DFT results

Crystal, Space group, Method, Heat of formation [eV/atom]
Cu3ZnGa2, R3m, r²SCAN, -0.06